First-principles data

| Compound | Space group | System | Functional | Remark | Surface formation energy [J m-2] |
|---|---|---|---|---|---|
| Rb2LiTaO4 | #20 | (111) surface | r2SCAN meta-GGA | - | 0.2 |
| lanthanum stannate (La2Sn2O7) | #227 | (331) surface | r2SCAN meta-GGA | may be polar | 1.4 |
| chalcopyrite-ordered In0.5Ga0.5As | - | (110) surface | r2SCAN meta-GGA | - | 0.6 |
| ScPd2Sb | #225 | (110) surface | r2SCAN meta-GGA | - | 1.0 |
| FePd13 | C2/m | (010) surface | r2SCAN meta-GGA | - | 1.6 |
| Cd2Sb2Se3S2 | #186 | (0001) surface | r2SCAN+rVV10 | - | 0.3 |
| lithium imide (Li2NH) | #62 | (011) surface | r2SCAN meta-GGA | - | 0.2 |
| Al3TaO7 | #2 | (100) surface | r2SCAN meta-GGA | - | 1.1 |
| NaNbTe2 | R3m | (0001) surface | r2SCAN+rVV10 | may be polar | 0.7 |
| Cs2TiTe3 | #63 | (310) surface | r2SCAN+rVV10 | perhaps lowered by a distortion | 0.3 |
| PrNi2As2 | P4/nmm | (111) surface, no spin | r2SCAN meta-GGA | - | 1.1 |
| La5Y3O12 | #1 | (103) surface | r2SCAN meta-GGA | - | 1.0 |
| Bi2PtO4 | #130 | (110) surface | r2SCAN meta-GGA | - | 0.7 |
| Cr2AlC MAX phase | P63/mmc | (10-11) surface | r2SCAN meta-GGA | - | 2.1 |
| Sr7V4O17 | #166 | (01-12) surface | r2SCAN+rVV10 | - | 0.7 |
| VNi2Be | #123 | (102) surface, spin polarization neglected | r2SCAN meta-GGA | - | 2.7 |
| Rb2BaSiO4 | #12 | (110) surface | DFT-LDA | - | 0.5 |
| D023-ZrGa3 | #139 | (116) surface | r2SCAN meta-GGA | - | 1.2 |
| Mn3Ir | #194 | (0001) surface | r2SCAN meta-GGA | - | 1.8 |
| Ni7Pd3Au2 | #2 | (001) surface | r2SCAN meta-GGA | - | 1.0 |
| LaPtGa6 | #123 | (102) surface | r2SCAN meta-GGA | - | 0.9 |
| BaLa2O4 | #63 | (023) surface | r2SCAN meta-GGA | - | 0.8 |
| BeGaAlGeN4 | #82 | (110) surface | r2SCAN meta-GGA | - | 3.5 |
| Li3GdN2 | #206 | (110) surface | r2SCAN+rVV10 | - | 1.3 |
| La2Ni2Ga | #71 | (110) surface, spin polarization neglected | r2SCAN meta-GGA | - | 0.9 |
| AcSi2 | #191 | (21-30) surface | DFT (PBEsol) | - | 0.8 |
| TiFe5Si2 | #123 | (001) surface | r2SCAN meta-GGA | - | 2.1 |
| Li2Pd2Be | I4/mmm | (001) surface | r2SCAN meta-GGA | - | 0.3 |
| CdGa2SiP4 | I-42m | (110) surface | r2SCAN meta-GGA | - | 0.8 |
| MgBeS2 | #33 | (100) surface | r2SCAN meta-GGA | - | 0.6 |
| Pb6La2HfSn2Te13 | #2 | (1-10) surface | r2SCAN+rVV10 | - | 0.3 |
| Ba2NiScSbO3 | #129 | (102) surface, spin polarization neglected | r2SCAN+rVV10 | perhaps lowered by a distortion | 0.9 |